Computed values

RPBE//rev-vdW-DF2 run on elementary step *Al(acac) → *Al + *acac over Ru(0001), acac: acetylacetonate (remark: this method puts whole depositions too far uphill) finished: energy change of the surface reaction, each species adsorbed on its own = 0.89 eV
HSE06-D3(BJ)//r2SCAN+rVV10 with a CCSD(T) cluster correction run on Si(111) with one Cl on each top Si atom, etch step (*Si)SiCl3 → *SiCl + SiCl2(g) (SiCl2 leaving; once the site has reacted with 2 HCl), surface unit cell of 1.15 nm² (remark: not checked against measurements; includes the strain of a crowded layer) finished: ΔE_rxn before desorption of the products = 0.00 eV